Computed values

According to PBE0-D3(BJ), the gas-phase reaction InH2(CF3) → InH + CHF3 has a modulus of the imaginary harmonic frequency of the transition structure of 1045 1/cm, a length of the In-H bond being cleaved at the first-order saddle point of 1.698 Å, a length of the In-C bond being cleaved at the first-order saddle point of 2.661 Å and a forming C-H bond length in the transition state of 1.898 Å.
According to PBE0-D3(BJ), the gas-phase reaction In(acac)3 + HF → InF(acac)2 + Hacac (acac: acetylacetonato) has a modulus of the imaginary harmonic frequency of the transition structure of 125 1/cm, a length of the F-H bond being cleaved at the first-order saddle point of 1.201 Å, a length of the In-O bond being cleaved at the first-order saddle point of 2.791 Å, a forming O-H bond length in the transition state of 1.124 Å and a forming In-F bond length in the transition state of 2.175 Å.
At the PBE0-D3(BJ) level, the gas-phase reaction BCl2(NiPr2) → BCl2(NHiPr) + propene shows a modulus of the imaginary harmonic frequency of the transition structure of 1702 1/cm, a length of the C-H bond being cleaved at the first-order saddle point of 1.261 Å, a length of the N-C bond being cleaved at the first-order saddle point of 2.293 Å and a forming N-H bond length in the transition state of 1.563 Å.
According to PBE0-D3(BJ), the gas-phase reaction ZnMe(NHMe) → ZnHMe + HN=CH2 has a modulus of the imaginary harmonic frequency of the transition structure of 595 1/cm, a length of the C-H bond being cleaved at the first-order saddle point of 1.693 Å, a length of the Zn-N bond being cleaved at the first-order saddle point of 2.078 Å and a forming Zn-H bond length in the transition state of 1.660 Å.
According to PBE0-D3(BJ), the gas-phase reaction W(NtBu)2(OiPr)2 → W(NtBu)2(OH)(OiPr) + propene has a modulus of the imaginary harmonic frequency of the transition structure of 1466 1/cm, a length of the C-H bond being cleaved at the first-order saddle point of 1.262 Å, a length of the O-C bond being cleaved at the first-order saddle point of 2.176 Å and a forming O-H bond length in the transition state of 1.444 Å.
At the PBE0-D3(BJ) level, the gas-phase reaction InCl2(O2CH) → InHCl2 + CO2 shows a modulus of the imaginary harmonic frequency of the transition structure of 563 1/cm, a length of the C-H bond being cleaved at the first-order saddle point of 1.479 Å, a length of the In-O bond being cleaved at the first-order saddle point of 2.235 Å and a forming In-H bond length in the transition state of 1.883 Å.
According to PBE0-D3(BJ), the gas-phase reaction Se(NEtMe)2 → SeH(NEtMe) + MeN=CHMe has a modulus of the imaginary harmonic frequency of the transition structure of 474 1/cm, a length of the C-H bond being cleaved at the first-order saddle point of 1.318 Å, a length of the Se-N bond being cleaved at the first-order saddle point of 2.474 Å and a forming Se-H bond length in the transition state of 1.786 Å.
According to PBE0-D3(BJ), the gas-phase reaction SiPh(OMe)3 + HF → SiPhF(OMe)2 + MeOH has a modulus of the imaginary harmonic frequency of the transition structure of 446 1/cm, a length of the F-H bond being cleaved at the first-order saddle point of 1.271 Å, a length of the Si-O bond being cleaved at the first-order saddle point of 1.782 Å, a forming O-H bond length in the transition state of 1.088 Å and a forming Si-F bond length in the transition state of 2.057 Å.
At the PBE0-D3(BJ) level, the gas-phase reaction Rh(acnac)3 + H2 → RhH(acnac)2 + Hacnac (acnac: 4-methylamino-3-penten-2-onato) shows a modulus of the imaginary harmonic frequency of the transition structure of 342 1/cm, a breaking H-H bond length in the transition state of 0.762 Å, a length of the Rh-N bond being cleaved at the first-order saddle point of 3.038 Å, a forming N-H bond length in the transition state of 2.019 Å and a forming Rh-H bond length in the transition state of 2.333 Å.
According to PBE0-D3(BJ), the gas-phase reaction GeMe3(NHiPr) → GeMe3(NH2) + propene has a modulus of the imaginary harmonic frequency of the transition structure of 922 1/cm, a length of the C-H bond being cleaved at the first-order saddle point of 1.734 Å, a length of the N-C bond being cleaved at the first-order saddle point of 1.557 Å and a forming N-H bond length in the transition state of 1.132 Å.
At the PBE0-D3(BJ) level, the gas-phase reaction B(tBu)3 → BH(tBu)2 + Me2C=CH2 shows a modulus of the imaginary harmonic frequency of the transition structure of 430 1/cm, a length of the C-H bond being cleaved at the first-order saddle point of 1.756 Å, a length of the B-C bond being cleaved at the first-order saddle point of 1.970 Å and a forming B-H bond length in the transition state of 1.240 Å.
According to PBE0-D3(BJ), the gas-phase reaction Hf(MeCp)2Me(OMe) + H2O → Hf(MeCp)2(OH)(OMe) + CH4 has a modulus of the imaginary harmonic frequency of the transition structure of 1013 1/cm, a length of the O-H bond being cleaved at the first-order saddle point of 1.182 Å, a length of the Hf-C bond being cleaved at the first-order saddle point of 2.501 Å, a forming C-H bond length in the transition state of 1.425 Å and a forming Hf-O bond length in the transition state of 2.325 Å.